First-principles data

According to derived from perturbation theory for the dielectric response (r2SCAN), CaCu2SnGeTe4 (Cm) has a maximum principal refractive index n_max of 4.60 and an average Born effective charge of Sn of 4.63 e.
According to derived from perturbation theory for the dielectric response (r2SCAN), Ca3SnTe4 (Pm-3m) has a maximum principal refractive index n_max of 3.59 and an average Born effective charge of Sn of 6.65 e.